Computed values

| crystal | space group | system | method | theoretical widest DOS gap near the Fermi level E_F [eV] | theoretical E_LUMO − E_HOMO [eV] |
|---|---|---|---|---|---|
| CsGaTe2 | C2/c | neutral Te vacancy (site 5 of 5), 32-atom cell | PBE0 | 2.308 | 2.308 |